DFT results

Within r2SCAN+rVV10, RbPdAuCl6 in Cm is found to have an electrons per atom (filled shells, Cl 3p) of 5.4 and a band centre from the valence band top (filled shells, Cl 3p) of -2.74 eV.